Crystal & Space group & Case & Method & Remark & Result \\
\hline
SiMe3Cl adsorbed on α-cristobalite SiO2(101) with 4.9 OCH3 per nm² & - & adsorbed as the whole molecule, 0.61 per square nanometre & r²SCAN+rVV10 & distant slab atoms move, so it may depend on the cell's size & deformation energy of the surface 0.08 eV; deformation energy of the adsorbate 0.01 eV; interaction energy of the deformed adsorbate and surface -0.49 eV; nonlocal dispersion term of the adsorption energy -0.33 eV \\
single Zn atom adsorbed on Rh(110) & - & - & PBEsol & - & distance to the nearest Rh atom (at the easiest hop's saddle) 2.40 Å; height above the clean surface's outermost atom (at the easiest hop's saddle) 1.29 Å; Bader charge (at the easiest hop's saddle) 0.33 e; magnitude of its Hirshfeld spin moment (at the easiest hop's saddle) 0.00 μB \\
Ti dopant on the Hf site at the 180° (010) domain wall in orthorhombic Pca2_1 Hf0.5Zr0.5O2 & - & tetragonal motif maintained, polar layers lined up, layer-by-layer cation alternation along the c axis, 0 charge state, defect at x = 0, y = 0, z = 0 of the nonpolar parent cell, 1 defect per 53 Å² of domain wall & HSE06 on r²SCAN+rVV10 geometries & not checked against measurements & binding energy to the wall (positive if they attract) 0.291 eV; size of its energy difference between the two domains 0.002 eV \\
transition state in the aqueous oxidation of the Si-H bond of SiH(SiH3)2-H (a cluster model of silicon) by H2O2 with HF & - & 3 further explicit waters, etchant at 1 mol/L, its parts already together, one-step oxidation; at this point: Si-O forms, H-O forms, Si-H breaks, O-O breaks and 4 H transfers & ωB97M-V/SMD//B3LYP-D4 & - & Si-H Wiberg bond order (bond to the leaving group) 0.70; intrinsic atomic orbital charge on the central Si 0.48 e; intrinsic atomic orbital charge on the leaving H -0.12 e; Si-O Wiberg bond order (forming bond) 0.39 \\
alpha-Al2O3 & R-3c & Zn on Al's site next to a vacancy of Al, charge -1, spin 3/2, about C1 symmetry, nucleus: O with 3 Al at 1.87 to 1.93 Å, 3.26 Å from the atom with the most spin & r²SCAN on HSE06 geometries & the ground state is unsure & quadrupole coupling eQVzz/h of ¹⁷O -11.2 MHz; net spin on the atom (in its Voronoi cell) 0.695 electrons \\
amorphous InGaO_x (In/Ga = 2/1) & - & Ga atom (bonded to 4 O; to 5 O without the defect; 2.42 Å from the defect) at an O vacancy (charge +2; the missing O was bonded to 3 In and 1 Ga; nearest metals In at 2.3 Å, Ga at 2.4 Å, In at 2.5 Å, In at 3.2 Å and Ga at 3.5 Å) & r²SCAN & not checked against measurements; a learned potential made the glass; without the cell's charged background, about 0.2 eV higher per unit of positive charge; with the core hole its sign may differ & initial-state Ga 1s binding-energy shift (relative to its element's mean in the defect-free film) 0.45 eV; initial-state Ga 1s binding-energy shift (relative to the same atom without the defect) 0.41 eV \\
wurtzite ZnO & P63mc & Ag on Zn's site next to N on O's site, charge +2, spin 1, about Cs symmetry & PBEsol on HSE06 geometries & such values missed their lab check; not corrected for spin contamination & zero-field splitting D (spin-spin part only) 18024 MHz; size of the zero-field splitting E (spin-spin part only) 488 MHz \\
the reaction Ir(CH2CHCH2)3* → Ir(CH2CHCH2)2* + CH2CHCH2* on Ir(111) precovered with 7.4 O per nm² & - & 1.61 nm² cell & harmonic transition-state theory on rev-vdW-DF2 & this method missed its lab check on clean surfaces' barriers; may be too fast, as any rise to the separated fragments isn't counted & log10 of the forward rate constant in s⁻¹ (200 °C) 9.4; log10 of the forward rate constant in s⁻¹ (300 °C) 9.9; log10 of the forward rate constant in s⁻¹ (400 °C) 10.3 \\
Si2Cl6 adsorbed on Ni/Si-terminated NiSi(111) precovered with 6.9 CO per nm² & - & 1.16 nm² cell & rev-vdW-DF2 & the surface itself rearranges & longest Cl-Si bond length within the adsorbate 2.07 Å; Si-Si bond length within the adsorbate 2.34 Å \\
near-interfacial O_i defect in an a-HfO2/a-SiO2 stack & - & 5.0 Å into the amorphous SiO2 from interface 1, bonded to 1 O + 1 Si at charge 0, bonded to 2 Si at charge -2, Fermi level at the VBM of amorphous HfO2, against O2 molecules & HSE06 & one site in one model; not checked against measurements & formation energy (charge 0) 1.28 eV; formation energy (charge -1) 4.82 eV; formation energy (charge -2) 8.32 eV \\
m-zirconium(IV) oxide & - & chlorine–strontium complex (Cl_{O}–Sr_{Zr}), charge -2, spin 1/2, on the O site with 3 Zr at a mean 2.09 Å, about C1 symmetry, nucleus: Sr with 6 O at 2.28 to 2.52 Å and 1 Cl at 2.74 Å, part of the defect, 3.64 Å from the atom with the most spin & r²SCAN on HSE06 geometries & the isotropic part lacks core polarization & isotropic ⁸⁷Sr hyperfine coupling a 0.20 MHz; axial ⁸⁷Sr hyperfine coupling b (A∥ = a + 2b) -0.09 MHz \\
m-hafnium(IV) oxide & - & lanthanum–copper complex (La_{Hf}–Cu_{i}), in the q = 0 charge state & r²SCAN & such values missed their lab check & initial-state O 1s binding-energy shift from the perfect crystal (one atom 1.6 Å from the defect's centre, the lower in value of 2 sorts there) 0.00 eV; initial-state O 1s binding-energy shift from the perfect crystal (one atom 1.6 Å from the defect's centre, the higher in value of 2 sorts there) 0.30 eV; initial-state O 1s binding-energy shift from the perfect crystal (one atom 2.4 Å from the defect's centre) -0.24 eV; initial-state O 1s binding-energy shift from the perfect crystal (one atom 2.6 Å from the defect's centre) -0.22 eV; initial-state O 1s binding-energy shift from the perfect crystal (one atom 2.7 Å from the defect's centre) 0.44 eV; initial-state O 1s binding-energy shift from the perfect crystal (one atom 3.2 Å from the defect's centre, the lower in value of 2 sorts there) -0.23 eV \\